Calculated properties

Within HSEsol, the (11-20) surface of K3Na3Bi2 (P3m1) (5.6 Å film) is found to have a computed smallest direct gap of 0.686 eV.

Neutral In on the Al site (site 1 of 2) in ordered In0.6Al0.4Sb (Cm) (30-atom supercell, referenced to the pure elements) was studied in r²SCAN+rVV10 (remark: doubtful: it includes the strain energy of another functional's geometry), where its formation energy equals -0.1 eV.

Within PBEsol, the In1 Ni2 Pu2(100) surface (P4/mbm) (film 3.5 angstroms in thickness) (remark: not the ground state) is found to have a surface energy of 1.4 J/m².

Within PBEsol, Ni1 Sb2 Sn1 (P3m1) is found to have a formation energy of 0.1 eV per atom.

Within r²SCAN, PdAgTl2Cl6 (I4/m) is found to have a lattice constant a of 7.055 Å and a lattice constant c of 10.05 Å.

A sheet of CuTeSeCl (P21/c) (1 layer) was studied in MS1, where its computed smallest direct gap equals 1.344 eV.

Within MACE-MPA-0 (machine-learned potential), a Pb atom occupying a Ba lattice site in Ba1 O6 Sc2 Zr1 (Pmn2_1) (substituted fraction x = 1/4) is found to have a substitution energy of 3.5 eV.

Ag3 Cu1 Se8 Y4 (P3m1) was studied in r²SCAN, where its mean electron effective mass equals 0.68 electron masses.

Within r²SCAN, Al6 Co5 Cu2 Ir1 (Pm) (remark: doubtful) is found to have a formation energy of -0.1 eV per atom.

Within PBEsol, neutral interstitial Ta in Ba2 O6 Sc1 Ta1 (Amm2) (30-atom supercell, referenced to the pure elements) is found to have a formation energy of 6.1 eV.

Within HISS, the K1 Na1 Pd1 Se2(110) surface (Cmc2_1) (film 3.6 angstroms in thickness) is found to have an ionization potential of 4.2 eV.

the Co1 Cu3 Ni1(11-20) surface (R3m) (film 5.0 angstroms in thickness) was studied in HISS, where its work function equals 4.2 eV.

A neutral Zn vacancy (site 3 of 5) in Hg2Zn5S6Se (P1) (28-atom cell) was studied in r²SCAN, where its mean outward shift of the defect site's first shell of neighbours equals -0.066 Å and its largest shift of a host atom equals 0.191 Å.

Within HSEsol, the Hg2 S1 Te2 Zn1(11-20) surface (P3m1) (film 6.5 angstroms in thickness) is found to have a computed smallest direct gap of 1.699 eV.

Within PBEsol, neutral Zr on the Hf site in ordered Hf0.2Zr0.8C (I4/mmm) (50-site supercell) is found to have a mean outward shift of the defect site's first shell of neighbours of 0.013 Å and a largest shift of a host atom of 0.014 Å.

Within HSE06, the (110) surface of LiC2HO2 (P-1) (8.9 Å film) is found to have an electron affinity of 3.1 eV.

The neutral Te vacancy (site 1 of 3) in a sheet of Pd1 Pt1 Se1 Te3 (24-atom supercell, referenced to the pure elements) was studied in vdW-DF-C09, where its formation energy equals 1.7 eV.

Within HSE06, scandium(III) sulfide (C2/c) is found to have a shortest distance between two atoms of 2.521 Å.

Re substituting for Ga in hexagonal YGaO3 (P63cm) (1 in 6) was studied in r²SCAN+rVV10, where its substitution energy equals 4.0 eV.

In substituting for Co in Co2ZrSi2 (I4/mmm) (1 in 10) was studied in LDA (remark: doubtful: it includes the strain energy of another functional's geometry), where its substitution energy equals 3.4 eV.

Neutral As on the Si site (site 1 of 2) in As1 La8 Si5 (I-4) (28-atom supercell, referenced to the pure elements) was studied in PET-OMat-S (machine-learned potential), where its formation energy equals -1.6 eV.

the Ca1 Ga3 Rh1(100) surface (I4mm) (film 10.5 angstroms in thickness) was studied in r²SCAN, where its work function equals 3.9 eV.

A Cd atom occupying a Zn lattice site in Nb2 O8 Ti1 Zn1 (P2) (substituted fraction x = 1/4) was studied in PBEsol, where its substitution energy equals 0.7 eV.

Within r²SCAN, Al2 Ga3 N2 P2 Sb1 (Cm) is found to have a density of 4.583 g/cm³, a mean distance to the nearest neighbour of 2.103 Å, a lattice constant a of 19.23 Å, a lattice constant b of 3.592 Å, a lattice constant c of 5.170 Å and a β of the conventional cell of 105.5 °.